Computed values

compound  functional  remark  result
copper diffusion along the Σ5 (310)[001] symmetric tilt grain boundary in fcc aluminum  DFT-PBEsol  the same calculation in r2SCAN missed its lab check  energy of the substitutional Cu above the most stable state of Cu there 0.19 eV; energy of the pair of substitutional Cu and a vacancy on Al sites above the most stable state of Cu there 0.57 eV; energy of the Cu interstitial or interstitialcy above the most stable state of Cu there 0.00 eV
bulk diffusion of Cu in Rh  DFT-PBEsol  the same calculation in r2SCAN missed its lab check  energy of the substitutional Cu above the most stable state of Cu there 0.00 eV; energy of the pair of substitutional Cu and a vacancy on Rh sites above the most stable state of Cu there 2.03 eV